DFT results

ordered ThAs$_{0.5}$P$_{0.5}$ (space group P4/mmm) by PET-MAD-S 1.6 (machine-learned potential) => E$_{mix}$ (ref. ThP and ThAs, both Pm-3m) 1.401 meV atom⁻¹
ordered ThAs$_{0.75}$P$_{0.25}$ (space group Im-3m) by GGA-PBEsol (remark: doubtful: the cell and its end members may not have kept one structure) => E$_{mix}$ (ref. ThP and ThAs, both Pm-3m) 8.889 meV atom⁻¹